Calculated properties

With PBEsol+D3(BJ), we obtain for monoclinic SbP5 (P21/m, No. 11) a DOS near EF (about ±0.4 eV) of 0.132 states/eV per atom. Calculations on substitutional Sn on the Al site (Sn_{Al}) in tetragonal NiCuZnAl (P4mm, No. 99) (1/8 substitution) with r2SCAN yield a DOS near EF (about ±0.4 eV) of 0.337 states/eV per atom. With EV93, we obtain for a neutral Si-site vacancy (V_{Si}) (5-fold site) in tetragonal CaCu4Si3 (P4/mmm, No. 123) (32 atoms/cell) a DOS near EF (about ±0.4 eV) of 0.353 states/eV per atom. Calculations on a neutral Hf-on-W antisite (site 1 of 2) in HfW2TiO8 (Imm2) (36-atom cell) with PBEsol yield a DOS near EF (about ±0.4 eV) of 0.330 states/eV per atom.